Formula  Case  Method  Remark  Result
am-InGaZnO4 with a surface OH concentration of 6.9 per nm²  surface O atom (bonded to H and In; accepting an H bond from O, donating an H bond to O; level with the adsorbate-free surface's top heavy atom) beside the adsorbed product of the step O-Si(OEt)3* + H2O → O-Si(OH)(OEt)2* + EtOH (earlier: Si(OEt)4 binds at O-H and loses OEt as EtOH), coverage = 0.86/nm2  r²SCAN+rVV10  one small patch, and a learned potential made the glass; the surface is metastable, as it has a lower form; the product may have lower forms  bond length O-H 0.97 Å; bond length O-In 2.06 Å; hydrogen-bond length from H to its acceptor (donated to O) 2.13 Å; hydrogen-bond length from H to its acceptor (accepted from O) 1.68 Å
clean (1-102)-oriented α-Al2O3 surface  surface O atom (bonded to H and 3 Al; donating an H bond to S; 0.1 Å above the adsorbate-free surface's top heavy atom) beside reacted H2S (split into SH (on Al) and H (on O)), coverage = 0.82/nm2  r²SCAN+rVV10  other products may be lower  bond length O-H 1.01 Å; shortest bond length O-Al 1.85 Å; longest bond length O-Al 2.15 Å; hydrogen-bond length from H to its acceptor (donated to S) 2.07 Å
Si0.5Ge0.5(100) with all dimers as OH–Si–Ge–H, alternating in orientation along the row  surface O atom (bonded to H and Si, and to Al of the adsorbate; level with the adsorbate-free surface's top heavy atom) beside intact adsorbed AlCl3, coverage = 0.82/nm2  r²SCAN+rVV10  one random arrangement of the alloy  bond length O-H 0.97 Å; bond length O-Si 1.77 Å; bond length O-Al (to the adsorbate) 1.85 Å
(101)-oriented α-cristobalite SiO2 with a single-silanol surface concentration of 4.9 × 10¹⁴ cm⁻²  surface O atom (bonded to H and Si, and to Ni of the adsorbate; 0.3 Å below the adsorbate-free surface's top heavy atom) beside the adsorbed product of the step O-Ni(C5H5)* + H2S → O-Ni(SH)* + CpH (earlier: NiCp2 binds at O-H and loses Cp as CpH), coverage = 0.61/nm2  r²SCAN+rVV10  the product may have lower forms  bond length O-H 0.97 Å; bond length O-Si 1.68 Å; bond length O-Ni (to the adsorbate) 2.09 Å